DFT results

Within PET-MAD-S 1.6 (machine-learned potential), the neutral Ge vacancy (V_Ge) (site 11 of 15) in Ge15C (#1) (C-rich case, periodic cell with 32 atoms) (remark: doubtful: a label or description may not fit the structure that was computed) is found to have an energy of formation of 2.22 eV.